r2SCAN predicts that cubic Ba$_2$LuO$_6$Os (3 1 1) in Fm-3m, No. 225 (remark: may be polar) has a surface energy σ of 1.50 J m-2.
r2SCAN gives the (121) surface of Ca3GeO in Pnma a surface energy σ of 0.85 J m-2.
r2SCAN gives orthorhombic Ca$_7$N$_6$Si (1 1 2) in Pbcn, No. 60 a surface energy σ of 1.12 J m-2.
r2SCAN predicts that hexagonal CaMgTl (10-11) in P-62m, No. 189 has a surface energy σ of 0.76 J m-2.
r2SCAN+rVV10 predicts that α-lithium hexahydroaluminate (14-50) has a surface energy σ of 0.58 J m-2.
r2SCAN predicts that orthorhombic GePtSc (1 0 1) in Pnma, No. 62 has a surface energy σ of 1.35 J m-2.
r2SCAN gives monoclinic TiW$_4$ (1 1 1) in C2/m, No. 12 a surface energy σ of 3.19 J m-2.
r2SCAN+rVV10 gives trigonal Hg$_5$STe$_4$ (10-10) in P3m1, No. 156 a surface energy σ of 0.20 J m-2.
r2SCAN predicts that tetragonal Ca$_4$F$_6$O (1 0 1) in P4$_2$/nmc, No. 137 has a surface energy σ of 0.72 J m-2.
r2SCAN predicts that orthorhombic Pb$_2$Y (1 3 1) in Cmcm, No. 63 has a surface energy σ of 0.67 J m-2.
PBEsol predicts that tetragonal Mo$_7$Zr (1 1 1) in P4/mmm, No. 123 has a surface energy σ of 3.16 J m-2.
r2SCAN+rVV10 predicts that monoclinic OSSb$_2$Se (1 0 0) in C2/m, No. 12 has a surface energy σ of 0.21 J m-2.